Calculated properties

Crystal & Symmetry & System & Functional & Mean outward NN displacement Δr around the defect [Å] & max. displacement of host atoms [Å] \\
\hline
monoclinic Si$_5$Sn & No. 10 & V$_{\mathrm{Sn}}^{0}$, 24-atom cell & PBE & -0.544 & 1.296 \\
HfZrTiN3 & P3m1 & neutral N vacancy (next to 3 Hf and 3 Zr), 24-atom cell & PBEsol & 0.028 & 0.029 \\
orthorhombic ordered Sn$_{0.2}$Ge$_{0.1}$Si$_{0.7}$ & No. 44 & V$_{\mathrm{Si}}^{0}$ (site 4 of 7), 30-atom cell & r2SCAN & -0.601 & 2.339 \\
trigonal SnTe$_4$Zr & No. 156 & V$_{\mathrm{Zr}}^{0}$, 24-atom cell & PBE+D3(BJ) & -0.145 & 1.245 \\
wurtzite boron nitride & - & V$_{\mathrm{B}}^{0}$, 36-atom cell & PBEsol & 0.147 & 0.148 \\
alpha-cesium bifluoride & - & V$_{\mathrm{Cs}}^{0}$, 32-atom cell & PBE & 0.194 & 0.377 \\
hexagonal MoS$_2$Se$_2$Ta & No. 187 & Ta$_{\mathrm{Se}}^{0}$, under -3% of biaxial strain in the (0001) plane (on the ordered crystal's own axes), 24-atom cell & PBE+D3(BJ) & -0.027 & 0.160 \\
half-Heusler yttrium platinum antimonide & - & V$_{\mathrm{Pt}}^{0}$, 24-atom cell & PBEsol & -0.066 & 0.170 \\
Ga4Se3S & P3m1 & neutral Se vacancy (site 1 of 3), 32-atom cell & PBE+D3(BJ) & -0.215 & 0.221 \\
rhombohedral ordered Ga$_{0.6}$In$_{0.4}$Sb & No. 160 & V$_{\mathrm{Sb}}^{0}$ (site 1 of 5), 30-atom cell & PBEsol & -0.581 & 0.800 \\
rhombohedral C$_3$Hf$_2$Zr$_2$ & No. 160 & V$_{\mathrm{Hf}}^{0}$ (site 1 of 2), 28-atom cell & PBEsol & 0.092 & 0.108 \\
GeSiO4 & P21/c & neutral Ge-on-Si antisite, 36-atom cell & PBEsol & 0.071 & 0.086 \\